BaMn(CO3)F2 (No. 176)
functional: r²SCAN
energy of formation: -2.65 eV per atom

TiV2C3 (titanium vanadium carbide) (No. 139)
functional: r²SCAN
energy of formation: -0.67 eV per atom

intermetallic Mn2Co2Zn (No. 83)
functional: r²SCAN
energy of formation: -0.09 eV per atom

Mg3FeO4(OH) (P-3m1)
functional: r2SCAN+rVV10
energy of formation: -2.37 eV per atom

KAsSeS (P1)
functional: rev-vdW-DF2
energy of formation: -0.67 eV per atom

ZnMnS2 (zinc manganese sulfide) (No. 156)
functional: r2SCAN+rVV10
energy of formation: -1.02 eV per atom

gadolinium nickel borocarbide (GdNi2B2C) (No. 139)
functional: r²SCAN
energy of formation: -0.53 eV per atom

AgMoF8 (I-4m2)
functional: r2SCAN+U
energy of formation: -2.14 eV per atom

Ni2In-type SrF2 (P63/mmc)
functional: HSE
energy of formation: -3.91 eV per atom
experiment: SrF2 (CaF2 type, Fm-3m): formation enthalpy -290.9 kcal/mol, or -4.205 eV/atom (298 K)

GdMn3V4O12 (gadolinium manganese vanadium oxide) (No. 204)
functional: r2SCAN+U
energy of formation: -2.55 eV per atom

AgBr2 (silver bromide) (No. 15)
functional: HSEsol
energy of formation: -0.24 eV per atom

V4Sb2H (I4/mmm)
functional: r²SCAN
energy of formation: -0.28 eV per atom

Li2BaRh4Ge2 (lithium barium rhodium germanide) (No. 123)
functional: r²SCAN
energy of formation: -0.43 eV per atom

CsMnHfAsS2 (No. 63)
functional: HSE
energy of formation: -1.25 eV per atom

intermetallic TiNbMo (No. 156)
functional: r²SCAN
energy of formation: -0.08 eV per atom

LaRh2Ga3 (P6/mmm)
functional: GGA-PBE
energy of formation: -0.70 eV per atom

Sr2NiN2 (I4/mmm)
functional: r²SCAN
energy of formation: -0.73 eV per atom

BeSiF6 (Fm-3m)
functional: r2SCAN0
energy of formation: -3.42 eV per atom

Na2NiCoO4 (P2/c)
functional: r²SCAN
energy of formation: -1.49 eV per atom

silicon (Si) (No. 12)
functional: r²SCAN
energy of formation: 0.10 eV per atom

intermetallic NdCu2Sn2 (No. 129)
functional: r²SCAN
energy of formation: -0.45 eV per atom

GdMnGe (Pnma)
functional: r²SCAN
energy of formation: -0.66 eV per atom

EuGdAgS3 (europium gadolinium silver sulfide) (No. 12)
functional: r2SCAN+rVV10
energy of formation: -1.83 eV per atom

Rh2O3 (R-3c), no spin
functional: GGA-PBE
energy of formation: -0.67 eV per atom
experiment: Rh2O3 (phase not stated): formation enthalpy -383 kJ/mol (298 K)

ordered Sr0.5Ca0.5MnP2 (No. 38)
functional: r²SCAN
energy of formation: -0.94 eV per atom

Sr2Pt9Au8 (R-3m)
functional: r²SCAN
energy of formation: -0.34 eV per atom

thallium fluoride (TlF) (No. 87)
functional: r2SCAN+rVV10
energy of formation: -1.82 eV per atom
experiment: TlF (Pbcm): formation enthalpy -324.7 kJ/mol (298 K)

Mn2BrCl3 (P21)
functional: r2SCAN+U
energy of formation: -1.52 eV per atom

ScInTe3 (scandium indium telluride) (No. 70)
functional: r2SCAN+rVV10
energy of formation: -0.85 eV per atom

La3BiSe3 (lanthanum bismuth selenide) (No. 5)
functional: r2SCAN+rVV10
energy of formation: -2.04 eV per atom

La3MnI3 (P21/m)
functional: GGA-PBE
energy of formation: -0.85 eV per atom

BiCdSe2Br (No. 12)
functional: r2SCAN+rVV10
energy of formation: -0.68 eV per atom